Simulation summary

| Compound | Case | Theory | Remark | Result |
|---|---|---|---|---|
| InGaZnO4 in the amorphous state | In atom (bonded to 5 O; 3.35 Å from the defect) at an O vacancy holding one H (charge +1; as H on metal; the missing O was bonded to 1 Ga and 3 Zn; nearest metals Zn at 1.8 Å, Zn at 1.9 Å, Zn at 2.6 Å, Ga at 3.0 Å and In at 3.4 Å) | DFT-r2SCAN | such values missed their lab check, which had only other elements; a learned potential made the glass; the sign means little, as η is near 1 | indium-115 quadrupolar coupling C_Q -93 MHz; electric field gradient asymmetry parameter 0.99 |
| amorphous In-Ga-Zn-O (In:Ga:Zn = 2:1:3) | In atom (bonded to 6 O; 3.63 Å from the defect) at an O vacancy holding two H (charge +2; as one H on metal and a hydroxyl; the missing O was bonded to 1 In and 2 Zn; nearest metals Zn at 1.9 Å, In at 2.2 Å, Zn at 2.4 Å, In at 3.1 Å and Zn at 3.6 Å) | HSE06 on r²SCAN geometries | such values missed their lab check, which had only other elements; a learned potential made the glass | indium-115 quadrupolar coupling C_Q -174 MHz |
| In2O3 in the amorphous state | In atom (bonded to 6 O at 2.07 to 2.33 Å), quenched sample no. 4, free of defects | DFT-r2SCAN | such values missed their lab check, which had only other elements; a learned potential made the glass | indium-115 quadrupolar coupling C_Q -204 MHz; electric field gradient asymmetry parameter 0.40 |
| amorphous In-Zn oxide (In:Zn = 1:2) | In atom (with a share of the trapped electrons; neighbours O at 2.16, 2.16 and 2.28 Å; nearest metal Zn at 2.73 Å; 3.01 Å from the defect) at interstitial H (charge -1; as a hydroxyl; nearest metals In at 2.6 Å, Zn at 2.7 Å, In at 2.8 Å, Zn at 2.8 Å and Zn at 2.9 Å) | DFT-r2SCAN | such values missed their lab check, which had only other elements; a learned potential made the glass; metals trap two of the electrons, and in HSE06 such forms are almost never as stable as charge +1; includes a lasting rearrangement of the glass; the sign means little, as η is near 1 | indium-115 quadrupolar coupling C_Q 299 MHz; electric field gradient asymmetry parameter 0.86 |
| amorphous In-Ga-Zn-O (In:Ga:Zn = 3:1:1) | In atom (bonded to 5 O; to 6 O without the defect; 1.69 Å from the defect) at an O vacancy (charge 0; the missing O was bonded to 2 In and 1 Zn; nearest metals In at 1.7 Å, Zn at 1.8 Å, In at 1.9 Å, In at 3.3 Å and Zn at 3.3 Å) | LAK on r²SCAN geometries | such values missed their lab check, which had only other elements; a learned potential made the glass; it may ionize in a larger cell; includes a lasting rearrangement of the glass | indium-115 quadrupolar coupling C_Q 242 MHz |
| amorphous In-Ga-Zn-O (In:Ga:Zn = 5:1:6) | In atom (bonded to 6 O; 2.86 Å from the defect) at interstitial H (charge -1; as H on metal; nearest metals In at 2.1 Å, In at 2.2 Å, In at 2.2 Å, In at 2.9 Å and Zn at 2.9 Å) | LAK on r²SCAN geometries | such values missed their lab check, which had only other elements; a learned potential made the glass; usually not the lowest form at this charge | indium-115 quadrupolar coupling C_Q -202 MHz |
| amorphous oxide of In and Ga in the atomic ratio 1:1 | In atom (bonded to 5 O and 1 H; to 6 O without the defect; 2.02 Å from the defect) at an O vacancy holding one H (charge -1; as H on metal; the missing O was bonded to 3 In and 1 Ga; nearest metals In at 2.0 Å, Ga at 2.1 Å, In at 2.2 Å, In at 2.4 Å and Ga at 3.2 Å) | HSE06 on r²SCAN geometries | such values missed their lab check, which had only other elements; a learned potential made the glass; it may ionize in a larger cell; metals trap two of the electrons, and in HSE06 such forms are almost never as stable as charge +1 | indium-115 quadrupolar coupling C_Q -257 MHz |
| amorphous In-Ga-Zn-O (In:Ga:Zn = 2:3:1) | In atom (bonded to 6 O; to 5 O without the defect; 3.56 Å from the defect) at an O vacancy holding one H (charge -1; as H on metal; the missing O was bonded to 2 In, 1 Ga and 1 Zn; nearest metals In at 1.5 Å, In at 1.8 Å, In at 2.6 Å, In at 2.8 Å and Ga at 3.4 Å) | LAK on r²SCAN geometries | such values missed their lab check, which had only other elements; a learned potential made the glass; metals trap two of the electrons, and in HSE06 such forms are almost never as stable as charge +1 | indium-115 quadrupolar coupling C_Q 169 MHz |
| amorphous In-Ga-Zn-O (In:Ga:Zn = 1:1:2) | In atom (bonded to 5 O at 2.08 to 2.24 Å), quenched sample no. 5, free of defects | r²SCAN with semicore states | such values missed their lab check, which had only other elements; a learned potential made the glass | indium-115 quadrupolar coupling C_Q 93 MHz |
| amorphous In-Ga-Zn-O (In:Ga:Zn = 3:1:2) | In atom (bonded to 4 O and 1 H; to 5 O without the defect; 2.16 Å from the defect) at an O vacancy holding one H (charge +1; as H on metal; the missing O was bonded to 2 In and 1 Ga; nearest metals Ga at 1.8 Å, In at 2.2 Å, In at 2.4 Å, Ga at 3.4 Å and Zn at 3.5 Å) | DFT-r2SCAN | such values missed their lab check, which had only other elements; a learned potential made the glass; the sign means little, as η is near 1 | indium-115 quadrupolar coupling C_Q 133 MHz; electric field gradient asymmetry parameter 0.92 |
| amorphous In-Ga-Zn oxide (In:Ga:Zn = 4:2:3) | In atom (with a share of the trapped electrons; neighbours O at 2.09, 2.11, 2.16 and 2.30 Å; nearest metal In at 2.80 Å; 2.07 Å from the defect) at an O vacancy holding one H (charge -1; as H on metal; the missing O was bonded to 2 In and 1 Zn; nearest metals In at 1.7 Å, In at 2.1 Å, Zn at 2.1 Å, In at 3.4 Å and In at 3.5 Å) | LAK on r²SCAN geometries | such values missed their lab check, which had only other elements; a learned potential made the glass; metals trap two of the electrons, and in HSE06 such forms are almost never as stable as charge +1 | indium-115 quadrupolar coupling C_Q -215 MHz; electric field gradient asymmetry parameter 0.49 |
| amorphous In-Ga-Zn oxide (In:Ga:Zn = 10:1:1) | In atom (bonded to 5 O and 1 H; to 6 O without the defect; 2.20 Å from the defect) at interstitial H (charge -1; as H on metal; nearest metals In at 1.7 Å, In at 2.2 Å, Zn at 2.3 Å, Zn at 3.4 Å and In at 3.5 Å) | DFT-r2SCAN | such values missed their lab check, which had only other elements; a learned potential made the glass; usually not the lowest form at this charge; includes a lasting rearrangement of the glass | indium-115 quadrupolar coupling C_Q -266 MHz; electric field gradient asymmetry parameter 0.57 |